Computed values

DFT-r2SCAN predicts that a Zn atom (bonded to 4 O; 2.71 Å from the defect) at an O vacancy holding one H (charge +1; as H on metal; the missing O was bonded to 1 Ga and 3 Zn; nearest metals Zn at 1.7 Å, Zn at 2.1 Å, Ga at 2.7 Å, Zn at 2.7 Å and Ga at 3.5 Å) in amorphous multicomponent oxide with In, Ga and Zn cations in a mole ratio of 1:3:6 (remark: such values missed their lab check; a learned potential made the glass; the sign means little, as η is near 1) has a nuclear quadrupole coupling constant C_Q of ⁶⁷Zn of -30.4 MHz and an electric-field-gradient (EFG) asymmetry η of 0.97. B2GP-PLYP-D3(BJ)//ωB97X-D3(BJ) gives the gas-phase dissociative ionization e⁻ + CoCp(vtms) → Co(vtms)⁺ (rearranged) + Cp + 2 e⁻ (vtms: vinyltrimethylsilane) (remark: not checked against measurements; spin-contaminated) a thermochemical threshold at 0 K of 9.10 eV. DFT (LDA) predicts that rock-salt ZnO co-doped with 25 at.% Li and 25 at.% Ga (cation basis) (stress-free, one quasi-random Zn24Li12Ga12O48 cell) (remark: the same calculation in r2SCAN+rVV10 missed its lab check) has a ΔE relative to wurtzite of 23.0 meV per formula unit. ωB97M-V/SMD//B3LYP-D4 predicts that the cleavage of the Si-O bond of Si(SiH3)3-OH, a cluster model of silicon, by H₂O in aqueous solution (3 further explicit waters, in pure water, associative path) (remark: this method missed its lab check; the change with temperature is unreliable) has a ΔG‡(80 °C, largest rise from reactants or any earlier minimum) of 110.8 kJ/mol, a log10(k_Eyring/s⁻¹) per bond at 80 °C in pure water of -3.5, a ΔG‡(160 °C, largest rise from reactants or any earlier minimum) of 125.4 kJ/mol and a log10(k_Eyring/s⁻¹) per bond at 160 °C in pure water of -2.2.